Relaxed structures from a DFT study of atomic H adsorbed on Ru(10-15) precovered with 1.2 chd per nm²

They can include metastable forms and reference structures, such as a clean host or a free molecule. Learned potentials proposed many of the starting structures, and made any amorphous part.

A slab (C12H17Ru100), relaxed in rev-vdW-DF2 with the first 50 atoms held:
129
Lattice="14.2115 0 0 -6.4626 11.9131 0 0 0 25" pbc="T T F"
Ru 7.378 0.919 6
Ru 6.086 3.301 6
Ru 4.793 5.684 6
Ru 3.501 8.067 6
Ru 2.208 10.449 6
Ru 0.273 0.148 6.134
Ru -1.02 2.53 6.134
Ru -2.312 4.913 6.134
Ru -3.605 7.296 6.134
Ru -4.897 9.678 6.134
Ru 4.793 1.058 6.803
Ru 3.501 3.441 6.803
Ru 2.208 5.824 6.803
Ru 0.916 8.206 6.803
Ru -0.377 10.589 6.803
Ru 11.899 0.287 6.937
Ru 10.607 2.67 6.937
Ru 9.314 5.053 6.937
Ru 8.022 7.435 6.937
Ru 6.729 9.818 6.937
Ru 2.208 1.198 7.607
Ru 0.916 3.581 7.607
Ru -0.377 5.963 7.607
Ru -1.669 8.346 7.607
Ru -2.962 10.729 7.607
Ru 9.314 0.427 7.741
Ru 8.022 2.81 7.741
Ru 6.729 5.192 7.741
Ru 5.437 7.575 7.741
Ru 4.144 9.957 7.741
Ru -0.377 1.338 8.411
Ru -1.669 3.72 8.411
Ru -2.962 6.103 8.411
Ru -4.254 8.485 8.411
Ru -5.547 10.868 8.411
Ru 6.729 0.567 8.544
Ru 5.437 2.949 8.544
Ru 4.144 5.332 8.544
Ru 2.852 7.714 8.544
Ru 1.559 10.097 8.544
Ru 11.25 1.477 9.214
Ru 9.957 3.86 9.214
Ru 8.665 6.242 9.214
Ru 7.372 8.625 9.214
Ru 6.08 11.008 9.214
Ru 4.144 0.706 9.348
Ru 2.852 3.089 9.348
Ru 1.559 5.471 9.348
Ru 0.267 7.854 9.348
Ru -1.026 10.237 9.348
Ru 8.668 1.623 10.005
Ru 7.379 4.005 10.005
Ru 6.09 6.388 10.01
Ru 4.796 8.764 10.009
Ru 3.499 11.151 10.016
Ru 1.572 0.852 10.127
Ru 0.274 3.237 10.128
Ru -1.015 5.61 10.125
Ru -2.307 8 10.113
Ru -3.599 10.381 10.117
Ru 6.084 1.759 10.793
Ru 4.789 4.141 10.801
Ru 3.497 6.523 10.793
Ru 2.2 8.904 10.793
Ru 0.908 11.288 10.795
Ru 13.17 0.985 10.923
Ru 10.594 5.745 10.949
Ru 9.301 8.128 10.944
Ru 8.003 10.511 10.941
Ru 11.877 3.365 10.96
Ru 0.895 6.651 11.642
Ru -0.392 9.04 11.641
Ru -1.695 11.417 11.645
Ru 10.579 1.115 11.713
Ru 3.479 1.887 11.652
Ru 9.296 3.5 11.71
Ru 2.18 4.265 11.656
Ru 7.995 5.882 11.718
Ru 6.708 8.265 11.73
Ru 5.401 10.648 11.718
Ru 0.893 2.008 12.332
Ru -0.415 4.428 12.335
Ru -1.669 6.801 12.31
Ru -2.983 9.188 12.318
Ru -4.269 11.533 12.324
Ru 7.97 1.232 12.472
Ru 6.678 3.623 12.474
Ru 5.384 6.008 12.473
Ru 4.087 8.389 12.473
Ru 2.81 10.775 12.473
Ru 10.027 7.014 13.136
Ru 8.723 9.344 13.086
Ru 7.4 11.698 13.116
Ru 5.486 1.434 13.23
Ru 12.607 2.174 13.15
Ru 4.197 3.822 13.238
Ru 11.289 4.625 13.165
Ru 2.899 6.195 13.231
Ru 1.629 8.538 13.265
Ru 0.291 11.003 13.265
H 1.225 2.35 14.371
H 8.511 4.231 14.42
H 1.064 9.826 14.391
C 6.5 11.818 15.124
C 12.479 1.271 15.192
C -0.825 2.372 15.204
C 10.513 4.419 15.225
C -3.378 6.901 15.195
C 9.419 7.095 15.22
H 5.768 11.009 15.197
C 7.898 11.56 15.249
C 0.67 2.139 15.337
C -2.841 5.55 15.255
H 7.494 6.121 15.34
H 11.423 1.418 15.443
C 9.005 4.56 15.357
H -2.693 7.733 15.376
H -1.79 5.442 15.539
H 9.078 8.103 15.501
H 8.182 10.538 15.536
H 2.101 0.526 15.579
H -1.187 3.317 15.614
H 10.923 3.477 15.593
C 8.523 5.978 15.71
C 1.043 0.731 15.811
H 1.107 2.898 16.009
H 8.655 3.851 16.126
H 8.475 6.075 16.814
H 0.948 0.699 16.916

A slab (C12H17Ru100), relaxed in rev-vdW-DF2 with the first 50 atoms held:
129
Lattice="14.2115 0 0 -6.4626 11.9131 0 0 0 25" pbc="T T F"
Ru 7.378 0.919 6
Ru 6.086 3.301 6
Ru 4.793 5.684 6
Ru 3.501 8.067 6
Ru 2.208 10.449 6
Ru 0.273 0.148 6.134
Ru -1.02 2.53 6.134
Ru -2.312 4.913 6.134
Ru -3.605 7.296 6.134
Ru -4.897 9.678 6.134
Ru 4.793 1.058 6.803
Ru 3.501 3.441 6.803
Ru 2.208 5.824 6.803
Ru 0.916 8.206 6.803
Ru -0.377 10.589 6.803
Ru 11.899 0.287 6.937
Ru 10.607 2.67 6.937
Ru 9.314 5.053 6.937
Ru 8.022 7.435 6.937
Ru 6.729 9.818 6.937
Ru 2.208 1.198 7.607
Ru 0.916 3.581 7.607
Ru -0.377 5.963 7.607
Ru -1.669 8.346 7.607
Ru -2.962 10.729 7.607
Ru 9.314 0.427 7.741
Ru 8.022 2.81 7.741
Ru 6.729 5.192 7.741
Ru 5.437 7.575 7.741
Ru 4.144 9.957 7.741
Ru -0.377 1.338 8.411
Ru -1.669 3.72 8.411
Ru -2.962 6.103 8.411
Ru -4.254 8.485 8.411
Ru -5.547 10.868 8.411
Ru 6.729 0.567 8.544
Ru 5.437 2.949 8.544
Ru 4.144 5.332 8.544
Ru 2.852 7.714 8.544
Ru 1.559 10.097 8.544
Ru 11.25 1.477 9.214
Ru 9.957 3.86 9.214
Ru 8.665 6.242 9.214
Ru 7.372 8.625 9.214
Ru 6.08 11.008 9.214
Ru 4.144 0.706 9.348
Ru 2.852 3.089 9.348
Ru 1.559 5.471 9.348
Ru 0.267 7.854 9.348
Ru -1.026 10.237 9.348
Ru 8.668 1.622 10.006
Ru 7.378 4.005 10.003
Ru 6.089 6.389 10.009
Ru 4.796 8.764 10.009
Ru 3.501 11.151 10.007
Ru 1.569 0.848 10.125
Ru 0.273 3.239 10.128
Ru -1.011 5.611 10.128
Ru -2.313 7.999 10.11
Ru -3.596 10.383 10.123
Ru 6.082 1.758 10.802
Ru 4.788 4.142 10.798
Ru 3.495 6.522 10.798
Ru 2.204 8.905 10.795
Ru 0.912 11.289 10.803
Ru 13.172 0.985 10.922
Ru 10.595 5.744 10.949
Ru 9.301 8.129 10.943
Ru 8.002 10.511 10.941
Ru 11.876 3.364 10.96
Ru 3.471 1.89 11.647
Ru 0.895 6.654 11.647
Ru -0.4 9.028 11.644
Ru -1.692 11.415 11.648
Ru 10.581 1.113 11.71
Ru 9.293 3.499 11.707
Ru 2.179 4.265 11.656
Ru 7.995 5.883 11.716
Ru 6.707 8.264 11.73
Ru 5.403 10.65 11.717
Ru 0.894 2.008 12.332
Ru -0.417 4.428 12.335
Ru -1.671 6.801 12.311
Ru -2.985 9.186 12.321
Ru -4.268 11.532 12.324
Ru 7.988 1.247 12.486
Ru 6.673 3.629 12.471
Ru 5.383 6.009 12.473
Ru 4.093 8.385 12.474
Ru 2.803 10.762 12.471
Ru 10.022 7.009 13.135
Ru 8.719 9.342 13.087
Ru 7.401 11.699 13.115
Ru 5.456 1.464 13.243
Ru 12.604 2.172 13.15
Ru 4.197 3.825 13.236
Ru 11.28 4.62 13.167
Ru 2.896 6.194 13.236
Ru 1.612 8.58 13.237
Ru 0.327 10.924 13.247
H 6.978 0.702 14.07
H 1.215 2.358 14.37
H 8.484 4.197 14.389
C 6.508 11.807 15.123
C 12.479 1.256 15.19
C -0.833 2.364 15.205
C 10.478 4.392 15.213
C -3.418 6.874 15.207
C 9.379 7.066 15.21
H 5.783 10.992 15.198
C 7.909 11.559 15.245
C 0.663 2.142 15.337
C 8.968 4.529 15.331
C -2.879 5.524 15.264
H 7.455 6.087 15.287
H 11.422 1.396 15.438
H -2.738 7.707 15.404
H 9.03 8.071 15.492
H 8.202 10.539 15.531
H 2.106 0.539 15.572
H -1.203 3.305 15.617
H 10.884 3.447 15.578
H -1.832 5.415 15.56
C 8.476 5.944 15.678
C 1.048 0.735 15.807
H 1.096 2.903 16.009
H 8.612 3.817 16.096
H 8.405 6.038 16.78
H 0.956 0.702 16.912

A slab (C12H17Ru100), relaxed in rev-vdW-DF2 with the first 50 atoms held:
129
Lattice="14.2115 0 0 -6.4626 11.9131 0 0 0 25" pbc="T T F"
Ru 7.378 0.919 6
Ru 6.086 3.301 6
Ru 4.793 5.684 6
Ru 3.501 8.067 6
Ru 2.208 10.449 6
Ru 0.273 0.148 6.134
Ru -1.02 2.53 6.134
Ru -2.312 4.913 6.134
Ru -3.605 7.296 6.134
Ru -4.897 9.678 6.134
Ru 4.793 1.058 6.803
Ru 3.501 3.441 6.803
Ru 2.208 5.824 6.803
Ru 0.916 8.206 6.803
Ru -0.377 10.589 6.803
Ru 11.899 0.287 6.937
Ru 10.607 2.67 6.937
Ru 9.314 5.053 6.937
Ru 8.022 7.435 6.937
Ru 6.729 9.818 6.937
Ru 2.208 1.198 7.607
Ru 0.916 3.581 7.607
Ru -0.377 5.963 7.607
Ru -1.669 8.346 7.607
Ru -2.962 10.729 7.607
Ru 9.314 0.427 7.741
Ru 8.022 2.81 7.741
Ru 6.729 5.192 7.741
Ru 5.437 7.575 7.741
Ru 4.144 9.957 7.741
Ru -0.377 1.338 8.411
Ru -1.669 3.72 8.411
Ru -2.962 6.103 8.411
Ru -4.254 8.485 8.411
Ru -5.547 10.868 8.411
Ru 6.729 0.567 8.544
Ru 5.437 2.949 8.544
Ru 4.144 5.332 8.544
Ru 2.852 7.714 8.544
Ru 1.559 10.097 8.544
Ru 11.25 1.477 9.214
Ru 9.957 3.86 9.214
Ru 8.665 6.242 9.214
Ru 7.372 8.625 9.214
Ru 6.08 11.008 9.214
Ru 4.144 0.706 9.348
Ru 2.852 3.089 9.348
Ru 1.559 5.471 9.348
Ru 0.267 7.854 9.348
Ru -1.026 10.237 9.348
Ru 8.671 1.621 10.005
Ru 7.377 4.002 10.005
Ru 6.086 6.387 10.008
Ru 4.792 8.771 10.009
Ru 3.506 11.152 10.009
Ru 1.571 0.85 10.117
Ru 0.278 3.233 10.113
Ru -1.016 5.621 10.127
Ru -2.312 7.992 10.126
Ru -3.597 10.382 10.13
Ru 6.081 1.761 10.802
Ru 4.789 4.144 10.796
Ru 3.495 6.523 10.798
Ru 2.203 8.907 10.795
Ru 0.91 11.289 10.805
Ru 13.179 0.983 10.943
Ru 9.3 8.123 10.923
Ru 8.003 10.506 10.943
Ru 11.883 3.366 10.951
Ru 10.589 5.739 10.958
Ru 3.467 1.894 11.645
Ru 2.187 4.273 11.649
Ru 0.895 6.656 11.647
Ru -0.41 9.025 11.65
Ru -1.691 11.422 11.65
Ru 10.583 1.111 11.715
Ru 9.29 3.504 11.707
Ru 7.997 5.881 11.713
Ru 6.702 8.253 11.718
Ru 5.415 10.647 11.729
Ru 0.902 2.023 12.319
Ru -0.383 4.426 12.311
Ru -1.689 6.774 12.333
Ru -2.998 9.188 12.333
Ru -4.293 11.581 12.324
Ru 7.987 1.251 12.489
Ru 6.671 3.633 12.47
Ru 5.381 6.008 12.474
Ru 4.09 8.389 12.474
Ru 2.805 10.765 12.471
Ru 12.639 2.201 13.14
Ru 8.674 9.36 13.115
Ru 7.418 11.751 13.086
Ru 5.456 1.464 13.244
Ru 4.193 3.82 13.236
Ru 11.311 4.557 13.165
Ru 2.901 6.2 13.239
Ru 9.987 7.002 13.15
Ru 1.606 8.581 13.233
Ru 0.335 10.924 13.248
H 6.971 0.697 14.074
H 9.474 2.415 14.386
H -2.53 9.262 14.378
C 8.26 8.591 15.124
C 12.364 1.681 15.23
C -1.267 2.985 15.2
C 10.669 4.024 15.209
C 9.123 7.427 15.186
C -3.668 7.559 15.21
H 7.18 8.439 15.203
C 8.833 9.894 15.24
C 9.993 2.667 15.334
C -2.129 4.156 15.259
C -3.022 8.927 15.343
H 10.521 0.56 15.354
H -0.199 3.127 15.382
H 8.651 6.468 15.424
H 13.039 0.862 15.521
H 8.147 10.707 15.52
H 10.077 4.869 15.566
H -1.669 5.103 15.558
H -3.097 6.73 15.631
H -3.555 11.018 15.563
C 10.938 1.515 15.713
C -3.98 10.031 15.804
H -2.154 8.865 16.022
H 9.188 2.745 16.085
H 10.988 1.441 16.818
H -4.062 9.981 16.909
